Computed values

polar orthorhombic (Pca21) HfO2 with Ca on 6.25% of the cation sites and Mo on 6.25% of the cation sites, stress-free, one quasi-random Hf28Ca2Mo2O64 cell, single domain, axis 1 the long one and 3 along the polarization as counted from fluorite; LDA (remark: not checked against measurements); elastic modulus C44 88 GPa; elastic modulus C55 91 GPa; elastic modulus C66 130 GPa
polar o-Hf0.5Zr0.5O2 with 3.12% of the cations replaced by Sr and 1.56% of the O sites left vacant as compensation, film orientation (111), biaxial strain +1%, alloy model: one Zr16Hf15SrO63 SQS, domain state: single, tensor axes: 1 = long axis, 3 = P direction from the fluorite reference; r2SCAN+rVV10 (remark: not checked against measurements); elastic modulus C44 86 GPa; elastic modulus C55 78 GPa; elastic modulus C66 112 GPa
germanium-doped ZrO2 in the polar Pca2_1 phase, Ge on 3.12% of cation sites, no applied stress, random alloy modelled by one Zr31GeO64 SQS, single-domain, axis convention: 1 the longest axis, 3 parallel to P on the fluorite-referenced branch; r2SCAN+rVV10 (remark: not checked against measurements); elastic modulus C44 83 GPa; elastic modulus C55 80 GPa; elastic modulus C66 116 GPa
polar Pca2₁ phase of ZrO2 with 12.5 cat.% In and 12.5 cat.% Nb, no applied stress, random alloy modelled by one Zr24In4Nb4O64 SQS, single-domain, axis convention: 1 the longest axis, 3 parallel to P on the fluorite-referenced branch; LDA (remark: not checked against measurements); elastic modulus C44 82 GPa; elastic modulus C55 83 GPa; elastic modulus C66 120 GPa